Simulation summary

fluorine substituting for oxygen in amorphous InGaZnO$_4$ generated with a cooling rate of 270 K/ps, original local environment of the O site: 1 Ga at 1.87 Å, 2 Zn at 2.03 and 2.05 Å, 1 In at 2.26 Å | HSE06 hybrid DFT (remark: a learned potential made the glass; not checked against measurements; one site in one model; includes a lasting rearrangement of the glass) | transition level below conduction band (+1/-1) -0.51 eV